{"compound": "AlN", "system": "aluminum-site zirconium complexed with a nitrogen vacancy defect, charge -2, atom: N with 3 Al at 1.85 to 1.88 Å and 1 Zr at 2.22 Å, 2.2 Å from the defect", "method": "r2SCAN ΔSCF", "remark": "such values missed their lab check", "ΔEB(N 1s) relative to the perfect crystal [eV]": -1.41, "initial-state component of the nitrogen 1s XPS chemical shift, referenced to the defect-free host [eV]": -1.14, "core-hole screening component of the nitrogen 1s XPS chemical shift vs. the defect-free crystal [eV]": -0.27}
{"compound": "GaN", "system": "rhodium interstitial, charge +3, atom: N with 4 Ga at 2.01 to 2.05 Å and 1 Rh at 2.21 Å, 2.2 Å from the defect", "method": "r2SCAN ΔSCF", "remark": "such values missed their lab check", "ΔEB(N 1s) relative to the perfect crystal [eV]": 1.71, "initial-state component of the nitrogen 1s XPS chemical shift, referenced to the defect-free host [eV]": 2.08, "core-hole screening component of the nitrogen 1s XPS chemical shift vs. the defect-free crystal [eV]": -0.37}